PbTi(PO4)2 (space group No. 15)
functional: r2SCAN+SOC
magnitude of the valence-band spin splitting: 0.00 meV
valence-band spin-splitting strength αv: 0.00 eV Å
CB spin splitting: 0.00 meV
CB spin-splitting coefficient α: 0.00 eV Å